B2 AlRh, lithium-for-rhodium substitution, 1/32 substitution | r2SCAN+rVV10+SOC (remark: doubtful) | energy of substitution: 1.75 eV